Computed values

When gaseous Fe(O2CH)⁻ (quintet, anion of: (formato)iron) is calculated with ωB97X-D3(BJ), the Fe-O distance (center to ligand) is 2.360 Å and the O-Fe-O angle is 56 degrees.
We ran PBE0-D3(BJ) on gaseous Fe(hfac)2 (hfac: hexafluoroacetylacetonato) and found that its Fe-O distance (centre to ligand) is 1.951 Å, its intrinsic atomic orbital charge on the central Fe is 1.43 e and its Bader charge on the central Fe is 1.54 e.
When gaseous Fe(OH)⁻ (quintet, anion of: hydroxoiron) is calculated with ωB97X-D3(BJ), the Fe-O distance is 1.876 Å.
We ran ωB97X-D3(BJ) on gaseous Fe(acac) (name: (acetylacetonato)iron) (remark: a ground state's spin is unsure) and found that its Fe-O distance (center to ligand) is 1.980 Å and its O-Fe-O angle is 89 degrees.